Simulation summary

monoclinic Au4SnGeSb2 (space group P2/m)
functional: HSE06
calculated band gap: 0.00 eV

monoclinic ZrTa3C4 (space group C2/m)
functional: PBEsol
density of states within about 0.2 eV of the Fermi level: 0.295 states/eV per atom

monoclinic MoFe3B4 (space group Pm)
functional: r²SCAN
lattice constant a: 4.213 Å
lattice constant b: 2.980 Å
lattice constant c: 5.669 Å
density: 7.157 g/cm³
mean distance to the nearest neighbour: 1.987 Å

orthorhombic WAu5 (space group Cmmm)
functional: HSE06
volume: 17.1 Å³/atom

orthorhombic CuCo2Sn2 (space group Pmma), -0.8% (100) biaxial strain
functional: PET-OMat-S (machine-learned potential)
energy relative to the unstrained cell: 1.585 meV/atom
mean in-plane stress, positive in tension: -2.050 GPa

wurtz-stannite copper zinc germanium selenide
functional: PET-OMat-S (machine-learned potential)
formation energy: -0.36 eV/atom

rhombohedral Hf2Al2C (space group R-3m)
functional: PBEsol
density of states within about 0.2 eV of the Fermi level: 0.572 states/eV per atom

trigonal MgCdZn4Se6 (space group P3m1), uniaxially strained by -0.75% along [1-100]
functional: GLLB-SC
hole mass (harmonic mean over directions): 0.466 m_e

tetragonal TiAu4 (space group I4/m), uniaxially strained by +1% along [100]
functional: MS-B86bl
calculated band gap: 0.00 eV

β-aluminum titanate, uniaxially strained by +1% along [001]
functional: r²SCAN
electron effective mass: 2.50 m_e

orthorhombic Cs4Pd2Te3Se (space group Cmc21), Cm configuration, 50% heteroatomic pairs
functional: r²SCAN
volume: 37.1 Å³/atom

monoclinic cesium uranyl bromide (Cs2UO2Br4) (space group C2/m)
functional: MACE-MPA-0 (machine-learned potential)
lowest optical phonon at the zone centre (negative if imaginary): 21.59 cm⁻¹

cubic Au2Pb (space group Fd-3m), -1.5% (001) biaxial strain
functional: AM05
remark: without LO-TO splitting
highest zone-center phonon: 190 cm-1

trigonal Mg4BC (space group P3m1)
functional: HSE06
calculated band gap: 0.00 eV

rhombohedral sulfur (space group R-3), -1.5% (11-20) biaxial strain
functional: r2SCAN+D3(BJ)
onset of strong absorption (10 per μm): 3.141 eV
reflectance at 589 nm: 21.93 %
refractive index at 589 nm: 2.762
extinction coefficient at 589 nm: 0.002
refractive index at 193 nm: 1.476
extinction coefficient at 193 nm: 1.333
experiment: unstrained S (amorphous): refractive index = 2.02 (at 589 nm)

orthorhombic PbMgSe2 (space group Pmc21)
functional: HSE06
formation energy: -0.92 eV/atom